Computed values

| Formula | Space group | Case | Method | Remark | Result |
|---|---|---|---|---|---|
| monoclinic Sc$_2$Nb$_3$Mn$_9$Al | C2 | - | r²SCAN | - | mean atomic volume 15.5 Å³/atom |
| orthorhombic TaNiB (101) | Pnma | NM calculation | r²SCAN | - | WF 4.90 eV |
| tetragonal K$_2$BaSnTe$_4$ | I$\bar{4}$2m | - | r2SCAN+rVV10 | - | formation enthalpy -1.16 eV/atom |
| Be6AsP3 | P-3m1 | - | r²SCAN | - | mean atomic volume 13.9 Å³/atom |
| RbLi(NO3)2 | P-421m | (101) surface | r²SCAN | - | E$_{surf}$ 0.09 J m⁻² |
| rhombohedral Ca$_3$AgRuO$_6$ | R$\bar{3}$c | - | r²SCAN | - | magnetic moment per atom 0.00 μ_B/atom |
| monoclinic SbB$_3$O$_6$ (20$\bar{1}$) | C2 | - | r2SCAN+rVV10 | - | IP 7.82 eV |
| tetragonal Mg$_3$Fe$_2$CuGe$_3$ | P4/nmm | - | r²SCAN | the magnetic order is undecided | magnetic moment per atom 0.56 μ_B/atom |